Compound & Theory & Remark & Result \\
\hline
a single Cu adatom on Al(111) with Ge in a quarter of its top layer & transition-state theory on PBEsol with r2SCAN+rVV10's prefactor & not checked against measurements; the adatom is metastable, as it's lower once it enters or rearranges the surface; the added element's arrangement is assumed; only a scale, as the barrier is under 3 kT & atomic exchange rate per path, adatom with surface atom, at 100 °C 1.4e+11 s⁻¹; atomic exchange rate per path, adatom with surface atom, at 250 °C 3.3e+11 s⁻¹; atomic exchange rate per path, adatom with surface atom, at 400 °C 5.3e+11 s⁻¹ \\
a single Re adatom on Cu(110) & transition-state theory on PBEsol with r2SCAN+rVV10's prefactor & the same calculation in r2SCAN+rVV10 missed its lab check on barriers; the adatom is metastable, as it's lower once it enters or rearranges the surface; functionals disagree on its spin; the prefactor is assumed, and may be tenfold off; only a scale, as the barrier is under 3 kT & atomic exchange rate per path, adatom with surface atom, at 400 °C 2.8e+11 s⁻¹ \\